Calculated properties

hexagonal Al₅CrTa₁₂C₆ (space group P6̄2m), double counting: fixed, bands: r2scan, kelvin: 600
functional: r2SCAN+DMFT at 600 K with a fixed double counting, paramagnetic
energy gap from paramagnetic DMFT: 0.0 eV
m*/m_DFT from DMFT: 1.20
electronic specific heat coefficient γ per formula unit from dynamical mean-field theory: 31.2 mJ/(mol K²)
largest long-lived local moment along one axis in paramagnetic DMFT: 0.78 μB
largest DMFT instantaneous on-site magnetic moment (z component): 2.17 μB

tetragonal Mn₃Ti₅C (space group P4/mmm), double counting: fixed, bands: pbesol, kelvin: 600
functional: PBEsol+DMFT at 600 K with a fixed double counting, paramagnetic
energy gap from paramagnetic DMFT: 0.0 eV
m*/m_DFT from DMFT: 1.63
electronic specific heat coefficient γ per formula unit from dynamical mean-field theory: 32.4 mJ/(mol K²)
largest long-lived local moment along one axis in paramagnetic DMFT: 1.34 μB
largest DMFT instantaneous on-site magnetic moment (z component): 2.38 μB

monoclinic Pd₁₄CoScTh₄ (space group C2/m), double counting: fixed, bands: pbesol, kelvin: 600
functional: PBEsol+DMFT at 600 K with a fixed double counting, paramagnetic
energy gap from paramagnetic DMFT: 0.0 eV
m*/m_DFT from DMFT: 1.79
electronic specific heat coefficient γ per formula unit from dynamical mean-field theory: 28.7 mJ/(mol K²)
largest long-lived local moment along one axis in paramagnetic DMFT: 0.66 μB
largest DMFT instantaneous on-site magnetic moment (z component): 1.46 μB

rhombohedral Fe₅Nb₂Zr (space group R3m), double counting: fixed, bands: pbesol, kelvin: 300
functional: PBEsol+DMFT at 300 K with a fixed double counting, paramagnetic
energy gap from paramagnetic DMFT: 0.0 eV
m*/m_DFT from DMFT: 2.22
electronic specific heat coefficient γ per formula unit from dynamical mean-field theory: 79.5 mJ/(mol K²)
largest long-lived local moment along one axis in paramagnetic DMFT: 0.71 μB
largest DMFT instantaneous on-site magnetic moment (z component): 2.04 μB

trigonal TaMnTe₂ (space group P3m1), j: 0.72, double counting: fixed, bands: r2scan, kelvin: 600
functional: r2SCAN+DMFT at 600 K with J = 0.72 eV and a fixed double counting, paramagnetic
energy gap from paramagnetic DMFT: 0.0 eV
largest long-lived local moment along one axis in paramagnetic DMFT: 1.79 μB
largest DMFT instantaneous on-site magnetic moment (z component): 2.48 μB

KRu4O8 (space group I4/m), double counting: following, bands: r2scan, kelvin: 600
functional: r2SCAN+DMFT at 600 K, paramagnetic
energy gap from paramagnetic DMFT: 0.0 eV
largest long-lived local moment along one axis in paramagnetic DMFT: 0.39 μB
largest DMFT instantaneous on-site magnetic moment (z component): 1.55 μB

tetragonal Co₈Ti (space group I4/mmm), double counting: fixed, bands: r2scan, kelvin: 600
functional: r2SCAN+DMFT at 600 K with a fixed double counting, paramagnetic
energy gap from paramagnetic DMFT: 0.0 eV
largest long-lived local moment along one axis in paramagnetic DMFT: 0.47 μB
largest DMFT instantaneous on-site magnetic moment (z component): 1.58 μB

VPdAu (space group C2/c), double counting: fixed, bands: r2scan, kelvin: 600
functional: r2SCAN+DMFT at 600 K with a fixed double counting, paramagnetic
energy gap from paramagnetic DMFT: 0.0 eV
largest long-lived local moment along one axis in paramagnetic DMFT: 0.92 μB
largest DMFT instantaneous on-site magnetic moment (z component): 2.20 μB

CrTh2N4 (space group I4/mmm), double counting: following, bands: pbesol, kelvin: 600
functional: PBEsol+DMFT at 600 K, paramagnetic
energy gap from paramagnetic DMFT: 0.0 eV
m*/m_DFT from DMFT: 1.52
electronic specific heat coefficient γ per formula unit from dynamical mean-field theory: 8.0 mJ/(mol K²)
largest long-lived local moment along one axis in paramagnetic DMFT: 0.59 μB
largest DMFT instantaneous on-site magnetic moment (z component): 1.94 μB

cubic Fe₃Nb₃C (space group Fd3̄m), j: 0.2, double counting: fixed, bands: pbesol, kelvin: 600
functional: PBEsol+DMFT at 600 K with J = 0.2 eV and a fixed double counting, paramagnetic
energy gap from paramagnetic DMFT: 0.0 eV
m*/m_DFT from DMFT: 1.34
electronic specific heat coefficient γ per formula unit from dynamical mean-field theory: 21.1 mJ/(mol K²)
largest long-lived local moment along one axis in paramagnetic DMFT: 0.26 μB
largest DMFT instantaneous on-site magnetic moment (z component): 1.64 μB

VPdAu3 (space group Cm), double counting: fixed, bands: r2scan, kelvin: 600
functional: r2SCAN+DMFT at 600 K with a fixed double counting, paramagnetic
energy gap from paramagnetic DMFT: 0.0 eV
largest long-lived local moment along one axis in paramagnetic DMFT: 2.10 μB
largest DMFT instantaneous on-site magnetic moment (z component): 2.67 μB

monoclinic VNb₃TiTe₄ (space group Cm), double counting: fixed, bands: pbesol, kelvin: 600
functional: PBEsol+DMFT at 600 K with a fixed double counting, paramagnetic
energy gap from paramagnetic DMFT: 0.0 eV
m*/m_DFT from DMFT: 1.55
electronic specific heat coefficient γ per formula unit from dynamical mean-field theory: 24.8 mJ/(mol K²)
largest long-lived local moment along one axis in paramagnetic DMFT: 1.10 μB
largest DMFT instantaneous on-site magnetic moment (z component): 2.22 μB

Y4Fe3CoB4 (space group Pmm2)
functional: PBEsol+DMFT at 600 K with a fixed double counting, paramagnetic
energy gap from paramagnetic DMFT: 0.0 eV
m*/m_DFT from DMFT: 1.67
electronic specific heat coefficient γ per formula unit from dynamical mean-field theory: 42.5 mJ/(mol K²)
largest DMFT instantaneous on-site magnetic moment (z component): 2.00 μB
largest long-lived local moment along one axis in paramagnetic DMFT: 0.96 μB

tetragonal CoMnLuSi₂ (space group P4/nmm), double counting: fixed, bands: pbesol, kelvin: 600
functional: PBEsol+DMFT at 600 K with a fixed double counting, paramagnetic
energy gap from paramagnetic DMFT: 0.0 eV
long-time local moment from DMFT: 1.94 μB
DMFT local moment μ_loc (instantaneous): 2.62 μB

orthorhombic Cu₅Co₁₃Y₆ (space group Amm2)
functional: r2SCAN+DMFT at 600 K with a fixed double counting, paramagnetic
energy gap from paramagnetic DMFT: 0.0 eV
largest DMFT instantaneous on-site magnetic moment (z component): 1.48 μB
largest long-lived local moment along one axis in paramagnetic DMFT: 0.55 μB

Ca3YTiNb3O12 (space group Pc), double counting: fixed, bands: pbesol, kelvin: 600
functional: PBEsol+DMFT at 600 K with a fixed double counting, paramagnetic
energy gap from paramagnetic DMFT: 0.0 eV
m*/m_DFT from DMFT: 1.51
electronic specific heat coefficient γ per formula unit from dynamical mean-field theory: 34.6 mJ/(mol K²)
largest long-lived local moment along one axis in paramagnetic DMFT: 0.42 μB
largest DMFT instantaneous on-site magnetic moment (z component): 1.54 μB